RbSmSe<sub>2</sub> (space group R-3m, no. 166) was studied in r²SCAN+rVV10, where its Sm–Se nearest-neighbor distance equals 2.94 Å and its Rb–Se nearest-neighbor distance equals 3.42 Å.
Within r2SCAN, YAlGeO<sub>5</sub> (space group Pbam, no. 55) is found to have a Ge–O nearest-neighbor distance of 1.75 Å, an Al–O nearest-neighbor distance of 1.88 Å and an Y–O nearest-neighbor distance of 2.28 Å.
WO3 (space group Pbcm) was studied in r2SCAN, where its W–O nearest-neighbor distance equals 1.76 Å.
Within r2SCAN, BaIrO<sub>4</sub> (space group P-1, no. 2) is found to have an Ir–O nearest-neighbor distance of 1.80 Å and a Ba–O nearest-neighbor distance of 2.63 Å.
GdMn3V4O12 (space group R-3) was studied in r²SCAN+U, where its V–O nearest-neighbor distance equals 1.96 Å, its Mn–O nearest-neighbor distance equals 1.97 Å and its Gd–O nearest-neighbor distance equals 2.59 Å.
Within r2SCAN, NaLiSe (space group Pnma, no. 62) is found to have a Li–Se nearest-neighbor distance of 2.59 Å and a Na–Se nearest-neighbor distance of 2.92 Å.
Within r2SCAN, Cs<sub>2</sub>CaF<sub>4</sub> (space group I4/mmm, no. 139) is found to have a Ca–F nearest-neighbor distance of 2.25 Å and a Cs–F nearest-neighbor distance of 2.97 Å.
Within r2SCAN, LaNi<sub>2</sub>P<sub>2</sub> (space group I4/mmm, no. 139) is found to have a Ni–P nearest-neighbor distance of 2.25 Å and a La–P nearest-neighbor distance of 3.15 Å.
CaNi<sub>7</sub>O<sub>12</sub> (space group Im-3, no. 204) was studied in r²SCAN+U, where its Ni–O nearest-neighbor distance equals 1.86 Å and its Ca–O nearest-neighbor distance equals 2.57 Å.
Ba<sub>2</sub>VN<sub>3</sub> (space group Cmce, no. 64) was studied in r2SCAN, where its V–N nearest-neighbor distance equals 1.76 Å and its Ba–N nearest-neighbor distance equals 2.80 Å.
SrGaAlTe<sub>4</sub> (space group P4/nbm, no. 125) was studied in r²SCAN+rVV10, where its Al–Te nearest-neighbor distance equals 2.63 Å, its Ga–Te nearest-neighbor distance equals 2.64 Å and its Sr–Te nearest-neighbor distance equals 3.49 Å.
PbS3 (space group P21/m) was studied in r²SCAN+rVV10, where its S–S nearest-neighbor distance equals 1.90 Å and its Pb–S nearest-neighbor distance equals 2.69 Å.
YZn<sub>5</sub> (space group P6/mmm, no. 191) was studied in r2SCAN, where its Zn–Zn nearest-neighbor distance equals 2.56 Å and its Y–Zn nearest-neighbor distance equals 3.04 Å.
barium sulfide (space group Pm-3m, no. 221) was studied in r²SCAN+rVV10, where its Ba–S nearest-neighbor distance equals 3.30 Å.
lithium trisilicate (space group Pbcm, no. 57) was studied in r2SCAN, where its Si–O nearest-neighbor distance equals 1.58 Å and its Li–O nearest-neighbor distance equals 1.91 Å.
Ba<sub>3</sub>CrO<sub>6</sub> (space group Cmc2<sub>1</sub>, no. 36) was studied in r2SCAN, where its Cr–O nearest-neighbor distance equals 1.64 Å and its Ba–O nearest-neighbor distance equals 2.40 Å.
Within r2SCAN, Zn2GeSe4 (space group I-42m) is found to have a Ge–Se nearest-neighbor distance of 2.37 Å and a Zn–Se nearest-neighbor distance of 2.46 Å.
Within r2SCAN, Ca<sub>4</sub>HoO(BO<sub>3</sub>)<sub>3</sub> (space group Cm, no. 8) is found to have a B–O nearest-neighbor distance of 1.37 Å, a Ho–O nearest-neighbor distance of 2.21 Å and a Ca–O nearest-neighbor distance of 2.30 Å.
Within r²SCAN+U+rVV10, Tl<sub>3</sub>FeCl<sub>5</sub> (space group I422, no. 97) is found to have a Fe–Cl nearest-neighbor distance of 2.31 Å and a Tl–Cl nearest-neighbor distance of 3.11 Å.
Within r²SCAN+U, CuCoF<sub>4</sub> (space group Cmmm, no. 65) is found to have a Cu–F nearest-neighbor distance of 1.89 Å and a Co–F nearest-neighbor distance of 1.98 Å.
Within r2SCAN, Gd2Si2O7 (space group P41212) is found to have a Si–O nearest-neighbor distance of 1.62 Å and a Gd–O nearest-neighbor distance of 2.23 Å.
Within r²SCAN+rVV10, Ag<sub>2</sub>MgP<sub>2</sub>S<sub>6</sub> (space group C2/c, no. 15) is found to have a P–S nearest-neighbor distance of 2.03 Å, an Ag–S nearest-neighbor distance of 2.47 Å and a Mg–S nearest-neighbor distance of 2.58 Å.
Within r2SCAN, Ba<sub>2</sub>GeF<sub>8</sub> (space group C2/m, no. 12) is found to have a Ge–F nearest-neighbor distance of 1.79 Å and a Ba–F nearest-neighbor distance of 2.64 Å.
Within r2SCAN, Hf<sub>3</sub>GaC<sub>2</sub> (space group P6<sub>3</sub>/mmc, no. 194) is found to have a Hf–C nearest-neighbor distance of 2.23 Å and a Hf–Ga nearest-neighbor distance of 2.94 Å.
MgFe(CO<sub>3</sub>)<sub>2</sub> (space group P-1, no. 2) was studied in r²SCAN+U, where its C–O nearest-neighbor distance equals 1.28 Å, its Mg–O nearest-neighbor distance equals 2.08 Å and its Fe–O nearest-neighbor distance equals 2.13 Å.
Within r²SCAN+U, Ca<sub>2</sub>Fe<sub>9</sub>O<sub>13</sub> (space group C2/m, no. 12) is found to have a Fe–O nearest-neighbor distance of 1.91 Å and a Ca–O nearest-neighbor distance of 2.30 Å.
Within r²SCAN+rVV10, ordered AgTe<sub>0.5</sub>S<sub>0.5</sub> (space group Cmc2<sub>1</sub>, no. 36) is found to have an Ag–S nearest-neighbor distance of 2.53 Å and a Te–S nearest-neighbor distance of 2.54 Å.
Sc5Ge3 (space group P63/mcm) was studied in r2SCAN, where its Sc–Ge nearest-neighbor distance equals 2.72 Å.
Mg<sub>2</sub>InSbO<sub>6</sub> (space group R3, no. 146) was studied in r2SCAN, where its Sb–O nearest-neighbor distance equals 1.98 Å, its Mg–O nearest-neighbor distance equals 2.02 Å and its In–O nearest-neighbor distance equals 2.10 Å.
Within r²SCAN+U, MnAgF6 (space group P-1, no. 2) is found to have a Mn–F nearest-neighbor distance of 1.78 Å and an Ag–F nearest-neighbor distance of 2.11 Å.
Within r²SCAN+rVV10, ilmenite-type TlSbO3 (space group R-3) is found to have a Sb–O nearest-neighbor distance of 2.00 Å and a Tl–O nearest-neighbor distance of 2.54 Å.
RbSm3F10 (space group Fm-3m) was studied in r2SCAN, where its Sm–F nearest-neighbor distance equals 2.27 Å and its Rb–F nearest-neighbor distance equals 2.86 Å.